Formula; Symmetry; Case; Functional; Smallest-magnitude principal value of the ¹³C hyperfine tensor [MHz]; Middle principal component of the carbon-13 HFC tensor (ordered by magnitude) [MHz]; A(¹³C) principal value (largest in magnitude) [MHz]; Core spin-polarisation contribution to the ¹³C Fermi contact term [MHz]
4H-SiC; -; carbon-site boron paired with carbon-site chlorine, 4H polytype, charge -1, spin 1/2, on the hexagonal site of C and the quasi-cubic site of C, about C1 symmetry, nucleus: C with 4 Si at 1.83 to 1.90 Å, 1.83 Å from the atom with the most spin; HSE06 hybrid DFT; 22.2; 22.5; 29.8; -0.90
C; Fd-3m; Mg on C's site next to O on C's site, charge -1, spin 1/2, about Cs symmetry, nucleus: C with 4 C at 1.50 to 1.56 Å, 1.5 Å from the atom with the most spin; HSE06 hybrid DFT; -21.0; -22.5; -24.0; 3.32